formula	symmetry	theory	spacing between the uppermost valence band and the next one of like spin [eV]
K3MnO4	I-42m	r²SCAN+U	0.06